With GGA-PBE, we obtain for Ti2CSi (space group Pmmn) (at 12 GPa) a cell parameter a of 2.938 Å, a lattice constant b of 4.701 Å, a lattice parameter c of 7.186 Å, a density ρ of 4.545 g/cc, a mean nearest-neighbor separation of 2.150 Å and an average distance from the Ti site to its first coordination shell of 2.155 Å.